{"compound": "KAgSb2S4(100) slab", "space_group": "#5", "system": "17.1 Å thick", "method": "r²SCANh", "calculated E_g [eV]": 2.03}